Calculations on Cu3AuGe4 [P2/m, monoclinic] (on the lattice of AuCu3Sn4) with DFT-PBEsol yield a mean density of states in a window of roughly ±0.2 eV centred on E_F of 0.394 states/eV per atom. With DFT-PBE, we obtain for NbTaLi2O6 [R-3, rhombohedral] (at 2 GPa) a cell length a of 5.182 angstrom, a c lattice constant of 13.80 angstrom, a crystallographic density D_x of 5.955 g/cm3, an average distance from each atom to its closest neighbor of 1.986 angstrom, a shortest bond length from O to its first coordination sphere of 1.984 angstrom and a d_max from O to its first coordination shell of 1.994 angstrom. Calculations on Ti3HfO8 [P2, monoclinic] with DFT-r2SCAN yield a calculated bandgap of 3.16 eV. Calculations on NbTiSr2O6 [P4/mmm, tetragonal] (+1% biaxial strain in the (001) plane) with DFT-PBEsol yield a calculated bandgap of 0.00 eV. With rSCAN, we obtain for ZnMgTe2 [P3m1, trigonal] a calculated bandgap of 1.84 eV. With vdW-DF-cx, we obtain for Ga3InCu4O8 [P-3m1, trigonal] (remark: doubtful) a hole effective mass (harmonic mean over directions) of 1.598 m_e. Calculations on SnGeSiN4 [Cm] with DFT-PBEsol yield a hole effective mass (harmonic mean over directions) of 0.651 m_e. With SevenNet-l3i5 (machine-learned potential), we obtain for PtNbSe2Te2 [P2/m, monoclinic] a formation enthalpy of -0.45 eV/atom.